First-principles data

Crystal	Theory	Remark	Result
Cd(0001)/BeO(10−10) stack	r²SCAN+rVV10 with HSE06 band edges	-	Φ$_{Bn}$ 4.85 eV
amorphous Ga$_2$O$_3$/SiGe$_3$ insulator-semiconductor interface	r²SCAN with hybrid band edges	a learned potential made the glass; this method failed its lab check	conduction band offset (CBO, barrier for electrons) -0.103 eV; valence band offset (VBO, barrier for holes) 3.971 eV
BiGa$_{0.75}$Al$_{0.25}$O$_3$/Ca$_{0.5}$Ba$_{0.5}$SnO$_3$ heterojunction on a (001) K$_{0.5}$Ag$_{0.5}$Ta$_{0.5}$Sb$_{0.5}$O$_3$ substrate	a dielectric-dependent hybrid + spin-orbit coupling	-	valence band step from Ca0.5Ba0.5SnO3 to BiGa0.75Al0.25O3 1.900 eV; calculated bandgap of BiGa0.75Al0.25O3 2.899 eV; calculated bandgap of Ca0.5Ba0.5SnO3 4.381 eV
amorphous Tb$_{0.6}$Si$_{0.4}$O$_{1.7}$/4H-SiC insulator-semiconductor interface	r²SCAN with hybrid band edges	a learned potential made the glass; this method failed a lab check: barrier for electrons; 4f levels left out	conduction band offset (CBO, barrier for electrons) 1.021 eV